the reaction SiH3N(CH3)2* → N(CH3)2* + SiH3* on Si-terminated tetragonal MoSi2(112) precovered with 1.8 C6H6 per nm² (1.65 nm² cell) was studied in rev-vdW-DF2 (remark: the barrier may be too high, as the path starts above the reactants' lowest state; the surface itself rearranges), where its d_TS(N-Si), breaking bond equals 2.35 Å, its transition-state imaginary-mode wavenumber with immobile slab atoms, sign dropped equals 187 cm-1, its Bader charge on the adsorbate in the transition state (net) equals -0.49 e and its ZPE correction to the forward barrier equals -0.08 eV.